DFT results

KAcO2 (space group P63/mmc) | PBEsol | calculated density 6.22 g/cm3
LiBaIn3 (space group I-4m2) | r2SCAN | calculated density 5.61 g/cm3 | ΔE vs. competing phases 27 meV/atom | cohesion energy 2.68 eV/atom | density of states at the Fermi level 0.41 per eV per atom